First-principles data

formula & case & functional & remark & electronic energy difference (triplet minus quintet) [eV] \\
\hline
gaseous ReS⁺ & quintet, cation of: rhenium monosulfide & PBE0-D3(BJ)//ωB97X-D3(BJ) & the triplet is spin-contaminated, so the true gap may differ much & 0.62 \\
gaseous RuCp⁻ & quintet, anion of: (cyclopentadienyl)ruthenium & r2SCAN-D4//ωB97X-D3(BJ) & a ground state's spin is unsure & 0.07 \\
gaseous MoCl(OEt) & name: chloro(ethoxo)molybdenum & B2GP-PLYP-D3(BJ)//ωB97X-D3(BJ) & - & 0.51 \\
gaseous MoCl(PMe3)2⁺ & quintet, cation of: chlorobis(trimethylphosphine)molybdenum & ωB97M-V//ωB97X-D3(BJ) & - & 0.42 \\
gaseous CoCl2⁺ & quintet, cation of: cobalt dichloride & PBE0-D3(BJ)//ωB97X-D3(BJ) & the triplet is spin-contaminated, so the true gap may differ much & 0.76 \\
gaseous FeOF⁺ & quintet, cation of: fluorooxoiron & PBE0-D3(BJ)//ωB97X-D3(BJ) & the triplet is spin-contaminated, so the true gap may differ much; a ground state's spin is unsure & 0.30 \\
gaseous WH3⁺ & quintet, rearranged, cation of: tungsten trihydride & r2SCAN-D4//ωB97X-D3(BJ) & a ground state's spin is unsure & 0.21 \\
gaseous MoF2Cl⁻ & quintet, anion of: chlorodifluoromolybdenum & B2GP-PLYP-D3(BJ)//ωB97X-D3(BJ) & - & 0.39 \\